Simulation summary

YNbIr2Sb2 [Pmn21] by PBEsol → mean electron effective mass 0.66 electron masses
BaMg₂P₂O₈ [P3̄, no. 147] by BEEF-vdW → mean electron effective mass 0.55 electron masses
HfSeH₂ [R3̄m, no. 166], sheet, 1L by rev-vdW-DF2 → mean electron effective mass 0.92 electron masses
ZrSn₂S₆ [P3̄1m, no. 162] by GLLB-SC → mean electron effective mass 0.57 electron masses
ordered CuAlS₀.₅Te₁.₅ [C2, no. 5] by r2SCAN → mean electron effective mass 0.22 electron masses
SrMgZnSb₂O₈ [P3, no. 143] by optB88-vdW → mean electron effective mass 0.42 electron masses
Cs₂Rb₂AgAuP₂ [C2, no. 5] by r2SCAN → mean electron effective mass 0.47 electron masses
ordered Ba₀.₅Ca₀.₅B₂F₈ [C2/m, no. 12] by rev-vdW-DF2 → mean electron effective mass 1.07 electron masses
AlInGa₄Te₃S₃ [Cm, no. 8] by LDA → mean electron effective mass 0.33 electron masses
Bi₂Sb₄STe₈ [Cm, no. 8] by r2SCAN+rVV10 → mean electron effective mass 0.12 electron masses
ordered MgGa₂Sn₀.₅Ge₀.₅N₄ [Amm2, no. 38] by TASK → mean electron effective mass 0.21 electron masses
MoWOsTe₄ [P1̄, no. 2] by r2SCAN → mean electron effective mass 0.73 electron masses
beta-tellurium monoiodide [C2/m, no. 12], sheet, 1L by HISS → mean electron effective mass 0.38 electron masses
AgInP2Se6 [P-31c], sheet, 1 layer by rVV10 → mean electron effective mass 0.20 electron masses
InGaS2 [C2/c] by r2SCAN+SOC → mean electron effective mass 0.30 electron masses
Na₂LiBa₃SbBi₂ [Amm2, no. 38] by WC → mean electron effective mass 0.15 electron masses
Ga2Te4Se [C2/m] by r2SCAN+D3(BJ) → mean electron effective mass 0.36 electron masses
Ti₅SiO₁₂ [P1, no. 1] by PBEsol → mean electron effective mass 1.71 electron masses
Y₂SnTe₄ [C2/m, no. 12] by PBEsol → mean electron effective mass 0.26 electron masses
Ga4Si2SeS [I-4] by PBEsol (remark: doubtful: two programs disagree under PBEsol) → mean electron effective mass 0.09 electron masses
La₂YScO₆ [P2₁/c, no. 14] by PBEsol → mean electron effective mass 1.49 electron masses
3R-Lu₂CCl₂ by rev-vdW-DF2 → mean electron effective mass 0.45 electron masses
Al4PAs3 [P3m1] by LDA → mean electron effective mass 0.37 electron masses
PbZnTe₂ [P3m1, no. 156], sheet, 2-layer stack by rVV10 → mean electron effective mass 0.07 electron masses
MgVI₄ [P2/m, no. 10], sheet, 1L by rVV10 → mean electron effective mass 0.99 electron masses
HgB2C8N8 [P-3m1] by HSE12+SOC → mean electron effective mass 1.35 electron masses
MgLuAlO₄ [R3m, no. 160] by BEEF-vdW → mean electron effective mass 0.39 electron masses
PbMgAsO₄F [C2/c, no. 15] by HSE06 → mean electron effective mass 0.93 electron masses
Ca3Al2O6 [I4/mmm] by r2SCAN → mean electron effective mass 0.61 electron masses
InAl3As3Sb [P3m1] by PBEsol → mean electron effective mass 0.07 electron masses
Na2LiWO3F3 [R3] by r2SCAN → mean electron effective mass 3.44 electron masses
Pt₃PdS₈ [R3̄m, no. 166] by r2SCAN+D3(BJ) → mean electron effective mass 0.37 electron masses